Computed values

Within rSCAN, a neutral Au vacancy in Ca2Ir3AuGe4 [P-4m2] (40-atom cell) is found to have an electronic density of states near the Fermi level (within about 0.4 eV) of 0.487 states/eV per atom.

Ga4Al2N3As3 [R3, No. 146] was studied in SevenNet-l3i5 (machine-learned potential), where its second-order elastic constant C44 equals 16.45 GPa, its max. Γ phonon freq. (computed cell) equals 527.1 1/cm, its Poisson's ratio (Hill) equals 0.361, its calculated Vickers hardness (empirical relation) equals 2.523 GPa, its isotropic aggregate V_P equals 3.947 km/s and its v_t (polycrystal) equals 1.839 km/s.